DFT results

amorphous InGaZnO4 of low density (5.53 g/cm³), H atom (of a hydroxyl; nearest O at 0.964 and 2.50 Å; its O has In at 2.15 Å (which has 6 O), In at 2.19 Å (6 O), In at 2.48 Å (6 O)) at interstitial H (charge +1; as a hydroxyl; nearest metals In at 2.6 Å, Zn at 2.7 Å, In at 2.8 Å, Ga at 3.0 Å and In at 3.1 Å) by r2SCAN meta-GGA (remark: such values missed their lab check, which had only other elements; a learned potential made the glass) → quadrupole coupling C_Q of ²H 0.309 MHz, field-gradient asymmetry η 0.03